First-principles data

We ran DFT (PBE) on the Se_Cl defect (site 1 of 2) in orthorhombic BrCl₃Na₄ (Immm) (under -0.75% of biaxial strain in the (100) plane, 16.7% Se) and found that its M_tot per cell is 1 μ_B and its maximum local spin moment is 0.340 μ_B.

We ran DFT (PBEsol) on a neutral P vacancy in alpha-Sr3P2O8 (R-3m) (52-atom cell) and found that its M_tot per cell is 1 μ_B and its maximum local spin moment is 0.215 μ_B.

When the N_O defect (site 6 of 9) in rhombohedral tricalcium silicate (1 in 15) is calculated with RPBE, the M_tot per cell is 1 μ_B and the maximum local spin moment is 0.633 μ_B.

We ran DFT (PBEsol) on the Al_Ge defect in hexagonal Ge₃N₈Si₃ (P-6) (16.7% Al) (remark: doubtful: the moment doesn't fit the electron count, so bands are partly filled on this k-mesh) and found that its M_tot per cell is 0.773 μ_B and its maximum local spin moment is 0.178 μ_B.

When the V_Lu⁰ defect in monoclinic GaLuO₃ (C2/m) (30-atom cell) is calculated with r2SCAN meta-GGA, the M_tot per cell is 3 μ_B and the maximum local spin moment is 0.555 μ_B.

When the Sb_Mo defect (site 4 of 4) in trigonal Mo₂S₂SeTe (P3m1) (1 in 12) is calculated with DFT-LDA (remark: doubtful), the M_tot per cell is 0.125 μ_B and the maximum local spin moment is 0.092 μ_B.

When a neutral B interstitial in L12 Ni3Fe (Pm-3m) (32-atom cell) is calculated with DFT (PBE) (remark: doubtful), the M_tot per cell is 37.45 μ_B.

We ran vdW-DF2 on the V_Al⁰ defect (6-fold site) in monoclinic Al₂GaInO₆ (Cm) (30-atom cell) and found that its M_tot per cell is 3 μ_B and its maximum local spin moment is 0.689 μ_B.